PBEsol gives the (100) surface of MgPt2In (I4/mmm) (6.2 Å film) a N(E) within ~0.2 eV of EF of 0.439 states/eV per atom.

r2SCAN+SOC gives the (100) surface of Ti₄MoBi (C2/m) (14.3 Å thick layer) a N(E) within ~0.2 eV of EF of 0.975 states/eV per atom.

r2SCAN predicts that the (001) surface of TiCoP (Pnma) (13.5 Å thick layer) has a N(E) within ~0.2 eV of EF of 0.637 states/eV per atom.

r2SCAN predicts that La₂NiGaSi₂ (Imm2) has a N(E) within ~0.2 eV of EF of 0.543 states/eV per atom.